According to r2SCAN meta-GGA, a neutral magnesium monovacancy in AuCa$_4$Mg [F$\bar{4}$3m] (magnesium chemical potential at its upper limit) has a defect formation enthalpy ΔH$_f$ of 1.02 eV.
According to r2SCAN meta-GGA, a neutral sulfur monovacancy in Gd$_2$O$_{14}$S$_2$Te$_2$Zn [P$\bar{1}$] (sulfur chemical potential at its upper limit) has a defect formation enthalpy ΔH$_f$ of 8.81 eV.
According to r2SCAN+rVV10, a neutral Zn vacancy in wurtzite ZnTe [P63mc] (Zn-rich) has a defect formation enthalpy ΔH$_f$ of 2.41 eV.
According to r2SCAN meta-GGA, a neutral yttrium monovacancy in AsSeY [Pnma] (yttrium chemical potential at its upper limit) has a defect formation enthalpy ΔH$_f$ of 7.30 eV.
At the r2SCAN+U level, a neutral oxygen monovacancy in LuO$_3$V perovskite (Wyckoff position 8d at (0.19, 0.56, 0.69), in the O-rich limit) shows a defect formation enthalpy ΔH$_f$ of 6.40 eV.
According to r2SCAN meta-GGA, a neutral La vacancy in La3Ni2Pt2Ge4 [Immm] (site 4j at 0.5 0 0.35, La-rich) has a defect formation enthalpy ΔH$_f$ of 4.53 eV.
At the r2SCAN meta-GGA level, a neutral O vacancy in Ca2Nb2O7 [Fd-3m] (site 8a at 0.12 0.12 0.12, O-rich) shows a defect formation enthalpy ΔH$_f$ of 5.30 eV.
According to r2SCAN meta-GGA, a neutral oxygen monovacancy in B-Nb$_2$O$_5$ (Wyckoff site 8f, x = 0.11, y = 0.45, z = 0.97, O-rich chemical potential) has a defect formation enthalpy ΔH$_f$ of 5.30 eV.
According to r2SCAN meta-GGA, a neutral selenium monovacancy in ScSe$_8$Zr$_4$ [R$\bar{3}$m] (Se-rich growth conditions, 6c site at fractional coordinates (0, 0, 0.25)) has a defect formation enthalpy ΔH$_f$ of 3.42 eV.
At the r2SCAN meta-GGA level, a neutral Ir vacancy in NbIrSn [F-43m] (Ir-rich) shows a defect formation enthalpy ΔH$_f$ of 4.45 eV.
At the r2SCAN meta-GGA level, a neutral phosphorus monovacancy in P$_3$PrZn$_3$ [P6$_3$/mmc] (Wyckoff position 2d (1/3, 2/3, 0.75), P-rich conditions) shows a defect formation enthalpy ΔH$_f$ of 2.44 eV.
At the r2SCAN meta-GGA level, a neutral sodium monovacancy in B$_{12}$H$_{12}$Na$_2$ [P2$_1$/c] (sodium chemical potential at its upper limit) shows a defect formation enthalpy ΔH$_f$ of 4.98 eV.
At the r2SCAN meta-GGA level, a neutral iron monovacancy in CoFe$_3$ [P4/mmm] (1a position, fractional coordinates 0, 0, 0, iron-rich environment) shows a defect formation enthalpy ΔH$_f$ of 2.02 eV.
At the r2SCAN meta-GGA level, a neutral Si vacancy in CoNi3Si8 [Pm-3m] (Si-rich) shows a defect formation enthalpy ΔH$_f$ of 1.38 eV.
At the r2SCAN+rVV10 level, a neutral molybdenum monovacancy in MoSe$_4$W [P$\bar{6}$m2] (molybdenum chemical potential at its upper limit) shows a defect formation enthalpy ΔH$_f$ of 6.12 eV.
According to r2SCAN meta-GGA, a neutral oxygen monovacancy in LN-type O$_3$SnZn (oxygen chemical potential at its upper limit) has a defect formation enthalpy ΔH$_f$ of 4.32 eV.